Simulation summary

1. CuHg2GaS4 (Ama2): rSCAN (remark: doubtful: it includes the strain energy of another functional's geometry) configurational energy (I4̄ ordering taken as zero) 16.16 meV atom⁻¹
2. orthorhombic As₄Hg₂SiSn (Ama2, No. 40): r²SCAN (remark: doubtful: it includes the strain energy of another functional's geometry) configurational energy (I4̄ ordering taken as zero) 95.88 meV atom⁻¹
3. orthorhombic HgMgSe₄Zn₂ (Fmm2, No. 42): PET-OMAD-S (machine-learned potential) configurational energy (I4̄ ordering taken as zero) 6.247 meV atom⁻¹
4. orthorhombic Cd₄Po₂SSe (Ama2, No. 40): LDA (remark: doubtful: it includes the strain energy of another functional's geometry) configurational energy (I4̄ ordering taken as zero) 11.11 meV atom⁻¹
5. orthorhombic Al₂MgSe₄ (Aem2, No. 39): LDA (remark: doubtful: it includes the strain energy of another functional's geometry) configurational energy (I4̄ ordering taken as zero) 18.30 meV atom⁻¹
6. SnGe2C4Si (I-42m): PET-OMAD-S (machine-learned potential) configurational energy (I4̄ ordering taken as zero) -13.27 meV atom⁻¹
7. AgAuGa2Se4 (Aem2): optPBE-vdW (remark: doubtful: it includes the strain energy of another functional's geometry) configurational energy (I4̄ ordering taken as zero) 34.26 meV atom⁻¹
8. Ag2ZnAlTe4 (Ama2): OFR2 (remark: doubtful: it includes the strain energy of another functional's geometry) configurational energy (I4̄ ordering taken as zero) 10.69 meV atom⁻¹
9. orthorhombic CdHgS₄Zn₂ (Ama2, No. 40): PBEsol+D3(BJ) (remark: doubtful: it includes the strain energy of another functional's geometry) configurational energy (I4̄ ordering taken as zero) 14.98 meV atom⁻¹
10. tetragonal AgBaHfNaS₄ (P4̄2c, No. 112): SCAN (remark: doubtful: it includes the strain energy of another functional's geometry) configurational energy (I4̄ ordering taken as zero) 6.122 meV atom⁻¹
11. orthorhombic AgCuI₄Mg (Aem2, No. 39): vdW-DF-cx (remark: doubtful: it includes the strain energy of another functional's geometry) configurational energy (I4̄ ordering taken as zero) 1.265 meV atom⁻¹
12. monoclinic As₄BeMgPbSn (C2, No. 5), ordered, space group C2: PBEsol+D3(BJ) (remark: doubtful: it includes the strain energy of another functional's geometry) configurational energy (I4̄ ordering taken as zero) -5.231 meV atom⁻¹
13. orthorhombic As₄Cd₂SiSn (Aem2, No. 39): vdW-DF3-opt2 (remark: doubtful: it includes the strain energy of another functional's geometry) configurational energy (I4̄ ordering taken as zero) 19.72 meV atom⁻¹
14. InGaAlTe4 (P-421m), P-4 order with 33% unlike pairs: vdW-DF2 (remark: doubtful: it includes the strain energy of another functional's geometry) configurational energy (I4̄ ordering taken as zero) 0.942 meV atom⁻¹
15. orthorhombic Hg₂P₄SiSn (Fmm2, No. 42): CAM-B3LYP (remark: doubtful: it includes the strain energy of another functional's geometry) configurational energy (I4̄ ordering taken as zero) 51.96 meV atom⁻¹
16. orthorhombic BInLi₂S₄ (Aem2, No. 39): r²SCAN configurational energy (I4̄ ordering taken as zero) 34.66 meV atom⁻¹
17. triclinic Al₄SSeSi₂ (P1, No. 1): r²SCAN configurational energy (I4̄ ordering taken as zero) 43.65 meV atom⁻¹
18. orthorhombic AgCuGa₂Se₄ (Aem2, No. 39): HSE (remark: doubtful: it includes the strain energy of another functional's geometry) configurational energy (I4̄ ordering taken as zero) 43.96 meV atom⁻¹
19. Na2AgBiS4 (P4/n), P-4 order with 33% unlike pairs: AM05 (remark: doubtful: it includes the strain energy of another functional's geometry) configurational energy (I4̄ ordering taken as zero) -32.91 meV atom⁻¹
20. orthorhombic BCu₂InSe₄ (Aem2, No. 39): r²SCAN0 (remark: doubtful: it includes the strain energy of another functional's geometry) configurational energy (I4̄ ordering taken as zero) 39.05 meV atom⁻¹
21. orthorhombic SSeTe₂Zn₄ (Ama2, No. 40): PBEsol+D3 (remark: doubtful: it includes the strain energy of another functional's geometry) configurational energy (I4̄ ordering taken as zero) 9.072 meV atom⁻¹
22. orthorhombic Ag₂CuInS₄ (Fmm2, No. 42): N12 (remark: doubtful: it includes the strain energy of another functional's geometry) configurational energy (I4̄ ordering taken as zero) -0.676 meV atom⁻¹
23. triclinic AgIn₂LiTe₄ (P1, No. 1): AM05 (remark: doubtful: it includes the strain energy of another functional's geometry) configurational energy (I4̄ ordering taken as zero) 32.40 meV atom⁻¹
24. monoclinic As₄CdGe₂Mg (C2, No. 5), ordered, space group C2: GGA-PBEsol configurational energy (I4̄ ordering taken as zero) 0.680 meV atom⁻¹